With PET-OMAD-S+D3(BJ) (machine-learned potential), we obtain for Al2SeS in No. 164 a lowest optical phonon at the zone centre (negative if imaginary) of 30.24 cm⁻¹.